First-principles data

Q: What does binary-encounter-Bethe (BEB) theory on Hartree-Fock orbitals with an ωB97M-V threshold give for gaseous NiHBr (name: bromohydridonickel) (remark: not checked against measurements; Hartree-Fock's electronic state may differ from DFT's)?
A: The peak total electron-impact ionization cross section is 7.75 Å² and the electron energy at the peak of the ionization cross section is 64 eV.

Task: estimate the binary-encounter-Bethe (BEB) theory on Hartree-Fock orbitals with an ωB97M-V threshold result for gaseous IBr (name: iodine monobromide) (remark: not checked against measurements).
Answer: peak total electron-impact ionization cross section 9.35 Å² and electron energy at the peak of the ionization cross section 57 eV

Q: What does binary-encounter-Bethe (BEB) theory on Hartree-Fock orbitals with an ωB97M-V threshold give for gaseous Ru(cod)(CO)3 (name: tricarbonyl(1,5-cyclooctadiene)ruthenium) (remark: not checked against measurements; Hartree-Fock's electronic state may differ from DFT's)?
A: The peak total electron-impact ionization cross section is 31.0 Å² and the electron energy at the peak of the ionization cross section is 82 eV.

Q: What does binary-encounter-Bethe (BEB) theory on Hartree-Fock orbitals with an ωB97M-V threshold give for gaseous ZrCpF2 (name: (cyclopentadienyl)difluorozirconium) (remark: not checked against measurements; Hartree-Fock's electronic state may differ from DFT's)?
A: The peak total electron-impact ionization cross section is 15.9 Å² and the electron energy at the peak of the ionization cross section is 84 eV.

Q: What does binary-encounter-Bethe (BEB) theory on Hartree-Fock orbitals with an ωB97M-V threshold give for gaseous AlH3(NH3) (name: amminetrihydridoaluminium) (remark: not checked against measurements)?
A: The peak total electron-impact ionization cross section is 7.76 Å² and the electron energy at the peak of the ionization cross section is 60 eV.

Q: What does binary-encounter-Bethe (BEB) theory on Hartree-Fock orbitals with an ωB97M-V threshold give for gaseous SnCl4(py) (name: tetrachloro(pyridine)tin) (remark: not checked against measurements)?
A: The peak total electron-impact ionization cross section is 26.2 Å² and the electron energy at the peak of the ionization cross section is 74 eV.

Task: estimate the binary-encounter-Bethe (BEB) theory on Hartree-Fock orbitals with an ωB97M-V threshold result for gaseous AlMeBr (name: bromo(methyl)aluminium) (remark: not checked against measurements).
Answer: peak total electron-impact ionization cross section 10.5 Å² and electron energy at the peak of the ionization cross section 60 eV

Task: estimate the binary-encounter-Bethe (BEB) theory on Hartree-Fock orbitals with an ωB97M-V threshold result for gaseous TeO2(OH) (name: hydroxodioxotellurium) (remark: not checked against measurements).
Answer: peak total electron-impact ionization cross section 7.85 Å² and electron energy at the peak of the ionization cross section 90 eV

Task: estimate the binary-encounter-Bethe (BEB) theory on Hartree-Fock orbitals with an ωB97M-V threshold result for gaseous CoCp(CO)(N2) (name: carbonyl(cyclopentadienyl)(dinitrogen)cobalt) (remark: not checked against measurements; its ionization threshold is unsure; Hartree-Fock's electronic state may differ from DFT's; a ground state's spin is unsure).
Answer: peak total electron-impact ionization cross section 18.5 Å² and electron energy at the peak of the ionization cross section 89 eV

Q: What does binary-encounter-Bethe (BEB) theory on Hartree-Fock orbitals with an ωB97M-V threshold give for gaseous tBuSH (name: tert-butanethiol)?
A: The peak total electron-impact ionization cross section is 14.5 Å².

Task: estimate the binary-encounter-Bethe (BEB) theory on Hartree-Fock orbitals with an ωB97M-V threshold result for gaseous IrCl4 (name: iridium tetrachloride) (remark: not checked against measurements; Hartree-Fock's electronic state may differ from DFT's).
Answer: peak total electron-impact ionization cross section 15.7 Å² and electron energy at the peak of the ionization cross section 75 eV

Q: What does binary-encounter-Bethe (BEB) theory on Hartree-Fock orbitals with an ωB97M-V threshold give for gaseous Zr(OiPr) (name: isopropoxozirconium) (remark: not checked against measurements; Hartree-Fock's electronic state may differ from DFT's)?
A: The peak total electron-impact ionization cross section is 15.0 Å² and the electron energy at the peak of the ionization cross section is 66 eV.

Q: What does binary-encounter-Bethe (BEB) theory on Hartree-Fock orbitals with an ωB97M-V threshold give for gaseous WCp2 (name: bis(cyclopentadienyl)tungsten) (remark: not checked against measurements; Hartree-Fock's electronic state may differ from DFT's)?
A: The peak total electron-impact ionization cross section is 28.1 Å² and the electron energy at the peak of the ionization cross section is 70 eV.

Task: estimate the binary-encounter-Bethe (BEB) theory on Hartree-Fock orbitals with an ωB97M-V threshold result for gaseous Ni(OMe)2 (name: dimethoxonickel) (remark: not checked against measurements; its ionization threshold is unsure; Hartree-Fock's electronic state may differ from DFT's).
Answer: peak total electron-impact ionization cross section 11.3 Å² and electron energy at the peak of the ionization cross section 92 eV

Task: estimate the binary-encounter-Bethe (BEB) theory on Hartree-Fock orbitals with an ωB97M-V threshold result for gaseous SiCl2(OH2) (name: aquadichlorosilicon) (remark: not checked against measurements).
Answer: peak total electron-impact ionization cross section 11.6 Å² and electron energy at the peak of the ionization cross section 70 eV

Task: estimate the binary-encounter-Bethe (BEB) theory on Hartree-Fock orbitals with an ωB97M-V threshold result for gaseous Fe(CO)4(SMe2) (name: tetracarbonyl(dimethyl sulfide)iron) (remark: not checked against measurements; its ionization threshold is unsure; Hartree-Fock's electronic state may differ from DFT's).
Answer: peak total electron-impact ionization cross section 21.4 Å² and electron energy at the peak of the ionization cross section 94 eV

Task: estimate the binary-encounter-Bethe (BEB) theory on Hartree-Fock orbitals with an ωB97M-V threshold result for gaseous TaCl3(OH) (name: trichloro(hydroxo)tantalum) (remark: not checked against measurements; Hartree-Fock's electronic state may differ from DFT's).
Answer: peak total electron-impact ionization cross section 14.7 Å² and electron energy at the peak of the ionization cross section 75 eV

Task: estimate the binary-encounter-Bethe (BEB) theory on Hartree-Fock orbitals with an ωB97M-V threshold result for gaseous Ta(SiCl3)Cl4 (name: tetrachloro(trichlorosilyl)tantalum) (remark: not checked against measurements; Hartree-Fock's electronic state may differ from DFT's).
Answer: peak total electron-impact ionization cross section 26.3 Å² and electron energy at the peak of the ionization cross section 72 eV

Q: What does binary-encounter-Bethe (BEB) theory on Hartree-Fock orbitals with an ωB97M-V threshold give for gaseous GeH(CF3) (name: hydrido(trifluoromethyl)germanium) (remark: not checked against measurements)?
A: The peak total electron-impact ionization cross section is 7.69 Å² and the electron energy at the peak of the ionization cross section is 93 eV.

Task: estimate the binary-encounter-Bethe (BEB) theory on Hartree-Fock orbitals with an ωB97M-V threshold result for gaseous GeH2Me2 (name: dimethylgermane) (remark: not checked against measurements).
Answer: peak total electron-impact ionization cross section 10.1 Å² and electron energy at the peak of the ionization cross section 68 eV

Q: What does binary-encounter-Bethe (BEB) theory on Hartree-Fock orbitals with an ωB97M-V threshold give for gaseous Mo(NtBu)Me (name: (tert-butylimido)(methyl)molybdenum) (remark: not checked against measurements; Hartree-Fock's electronic state may differ from DFT's)?
A: The peak total electron-impact ionization cross section is 20.6 Å² and the electron energy at the peak of the ionization cross section is 74 eV.

Task: estimate the binary-encounter-Bethe (BEB) theory on Hartree-Fock orbitals with an ωB97M-V threshold result for gaseous ZrF3(OH) (name: trifluoro(hydroxo)zirconium) (remark: not checked against measurements; Hartree-Fock's electronic state may differ from DFT's).
Answer: peak total electron-impact ionization cross section 7.93 Å² and electron energy at the peak of the ionization cross section 114 eV

Task: estimate the binary-encounter-Bethe (BEB) theory on Hartree-Fock orbitals with an ωB97M-V threshold result for gaseous SiMe(SiH3) (name: methyl(silyl)silicon) (remark: not checked against measurements).
Answer: peak total electron-impact ionization cross section 11.5 Å² and electron energy at the peak of the ionization cross section 58 eV

Task: estimate the binary-encounter-Bethe (BEB) theory on Hartree-Fock orbitals with an ωB97M-V threshold result for gaseous CoCp(PH3) (name: (cyclopentadienyl)(phosphine)cobalt) (remark: not checked against measurements; Hartree-Fock's electronic state may differ from DFT's).
Answer: peak total electron-impact ionization cross section 18.6 Å² and electron energy at the peak of the ionization cross section 78 eV

Task: estimate the binary-encounter-Bethe (BEB) theory on Hartree-Fock orbitals with an ωB97M-V threshold result for gaseous BCl2(NSi2H6) (name: dichloro(disilylamino)borane) (remark: not checked against measurements).
Answer: peak total electron-impact ionization cross section 16.9 Å² and electron energy at the peak of the ionization cross section 70 eV

Task: estimate the binary-encounter-Bethe (BEB) theory on Hartree-Fock orbitals with an ωB97M-V threshold result for gaseous MoMeCl5 (name: pentachloro(methyl)molybdenum) (remark: not checked against measurements; Hartree-Fock's electronic state may differ from DFT's).
Answer: peak total electron-impact ionization cross section 21.7 Å² and electron energy at the peak of the ionization cross section 73 eV

Q: What does binary-encounter-Bethe (BEB) theory on Hartree-Fock orbitals with an ωB97M-V threshold give for gaseous GaHFCl (name: chlorofluorohydridogallium) (remark: not checked against measurements)?
A: The peak total electron-impact ionization cross section is 6.83 Å² and the electron energy at the peak of the ionization cross section is 86 eV.

Task: estimate the binary-encounter-Bethe (BEB) theory on Hartree-Fock orbitals with an ωB97M-V threshold result for gaseous Re(OH) (name: hydroxorhenium) (remark: not checked against measurements; Hartree-Fock's electronic state may differ from DFT's).
Answer: peak total electron-impact ionization cross section 7.13 Å² and electron energy at the peak of the ionization cross section 72 eV

Task: estimate the binary-encounter-Bethe (BEB) theory on Hartree-Fock orbitals with an ωB97M-V threshold result for gaseous Zr(NEt2)2 (name: bis(diethylamido)zirconium) (remark: not checked against measurements; its ionization threshold is unsure; Hartree-Fock's electronic state may differ from DFT's; a ground state's spin is unsure; spin-contaminated).
Answer: peak total electron-impact ionization cross section 31.2 Å² and electron energy at the peak of the ionization cross section 72 eV

Task: estimate the binary-encounter-Bethe (BEB) theory on Hartree-Fock orbitals with an ωB97M-V threshold result for gaseous TiF4 (name: titanium tetrafluoride) (remark: not checked against measurements; Hartree-Fock's electronic state may differ from DFT's).
Answer: peak total electron-impact ionization cross section 6.53 Å² and electron energy at the peak of the ionization cross section 126 eV

Q: What does binary-encounter-Bethe (BEB) theory on Hartree-Fock orbitals with an ωB97M-V threshold give for gaseous MoF6 (name: molybdenum hexafluoride) (remark: not checked against measurements; Hartree-Fock's electronic state may differ from DFT's)?
A: The peak total electron-impact ionization cross section is 8.71 Å² and the electron energy at the peak of the ionization cross section is 130 eV.

Task: estimate the binary-encounter-Bethe (BEB) theory on Hartree-Fock orbitals with an ωB97M-V threshold result for gaseous SeCl(NH2) (name: amidochloroselenium) (remark: not checked against measurements).
Answer: peak total electron-impact ionization cross section 9.64 Å² and electron energy at the peak of the ionization cross section 68 eV